DFT results

* Ca$_2$Pt$_3$InSi$_4$ [#115]: r²SCAN bare conduction-electron plasma energy E$_p$ 5.22 eV, minimum unscreened ħω_p over polarizations 4.16 eV, lowest volume plasmon energy E$_p$ 16.45 eV, −ε$_1$/ε$_2$ at 633 nm 0.46, total solar absorptance of an opaque surface 41 %, visible light transmittance of a 10 nm film 42 %
* Zr$_5$AgGe$_3$ [#193]: r²SCAN bare conduction-electron plasma energy E$_p$ 2.48 eV, minimum unscreened ħω_p over polarizations 1.48 eV, lowest volume plasmon energy E$_p$ 16.57 eV, total solar absorptance of an opaque surface 45 %, visible light transmittance of a 10 nm film 24 %, spectral width of the hyperbolic regime 0.00 eV
* LaNiPt$_2$Al$_4$ [#166]: r²SCAN bare conduction-electron plasma energy E$_p$ 4.64 eV, minimum unscreened ħω_p over polarizations 3.18 eV, lowest volume plasmon energy E$_p$ 15.42 eV, −ε$_1$/ε$_2$ at 633 nm 0.23, total solar absorptance of an opaque surface 41 %, visible light transmittance of a 10 nm film 38 %
* YAgGa2Al [I-4m2]: r²SCAN bare conduction-electron plasma energy E$_p$ 4.28 eV, minimum unscreened ħω_p over polarizations 3.33 eV, lowest volume plasmon energy E$_p$ 14.39 eV, −ε$_1$/ε$_2$ at 633 nm 0.02, total solar absorptance of an opaque surface 43 %, visible light transmittance of a 10 nm film 21 %
* Mg$_2$Rh$_2$Ge [#127]: r²SCAN bare conduction-electron plasma energy E$_p$ 4.79 eV, minimum unscreened ħω_p over polarizations 3.82 eV, lowest volume plasmon energy E$_p$ 14.24 eV, total solar absorptance of an opaque surface 46 %, visible light transmittance of a 10 nm film 29 %, spectral width of the hyperbolic regime 0.30 eV
* Hf$_3$Al$_4$C$_6$ [#166]: r²SCAN bare conduction-electron plasma energy E$_p$ 2.70 eV, minimum unscreened ħω_p over polarizations 0.85 eV, lowest volume plasmon energy E$_p$ 20.74 eV, total solar absorptance of an opaque surface 63 %, visible light transmittance of a 10 nm film 56 %, spectral width of the hyperbolic regime 0.18 eV
* Sr$_3$Pt$_2$Zn$_3$ [#63]: r²SCAN bare conduction-electron plasma energy E$_p$ 3.12 eV, minimum unscreened ħω_p over polarizations 2.30 eV, lowest volume plasmon energy E$_p$ 6.68 eV, −ε$_1$/ε$_2$ at 633 nm 0.29, total solar absorptance of an opaque surface 41 %, visible light transmittance of a 10 nm film 33 %
* Ca2MgIr2In3 [Cm]: r²SCAN bare conduction-electron plasma energy E$_p$ 3.93 eV, minimum unscreened ħω_p over polarizations 1.85 eV, lowest volume plasmon energy E$_p$ 12.23 eV, −ε$_1$/ε$_2$ at 633 nm 0.27, total solar absorptance of an opaque surface 41 %, visible light transmittance of a 10 nm film 33 %
* LaMg$_4$Cu [#189]: r²SCAN bare conduction-electron plasma energy E$_p$ 3.26 eV, minimum unscreened ħω_p over polarizations 2.32 eV, lowest volume plasmon energy E$_p$ 11.25 eV, −ε$_1$/ε$_2$ at 633 nm 0.70, total solar absorptance of an opaque surface 33 %, visible light transmittance of a 10 nm film 28 %
* NbNi$_2$Ru [#123]: r²SCAN bare conduction-electron plasma energy E$_p$ 4.18 eV, minimum unscreened ħω_p over polarizations 3.70 eV, lowest volume plasmon energy E$_p$ 9.16 eV, −ε$_1$/ε$_2$ at 633 nm 0.11, total solar absorptance of an opaque surface 35 %, visible light transmittance of a 10 nm film 10 %
* Ca$_2$Ir$_3$PdGe$_4$ [#115]: r²SCAN bare conduction-electron plasma energy E$_p$ 3.89 eV, minimum unscreened ħω_p over polarizations 2.53 eV, lowest volume plasmon energy E$_p$ 16.75 eV, −ε$_1$/ε$_2$ at 633 nm 0.87, total solar absorptance of an opaque surface 36 %, visible light transmittance of a 10 nm film 36 %
* CaAu$_6$In [#200]: r²SCAN bare conduction-electron plasma energy E$_p$ 5.60 eV, lowest volume plasmon energy E$_p$ 9.54 eV, −ε$_1$/ε$_2$ at 633 nm 0.74, total solar absorptance of an opaque surface 33 %, visible light transmittance of a 10 nm film 34 %, mean imaginary dielectric constant ε₂ due to interband transitions at wavelengths of 800 to 2500 nm 40